Simulation summary

Calculations on the surface reaction SiH3Cl* → SiH3* + Cl* over IrSi(011), Si-terminated, axes b < a < c, with a preadsorbed F density of 5.1 per nm² (1.57 nm² cell) with RPBE//rev-vdW-DF2 (remark: it may split as it lands; the reactant is unbound in this method, so this means little) yield an activation barrier relative to the adsorbed reactant of 2.05 eV.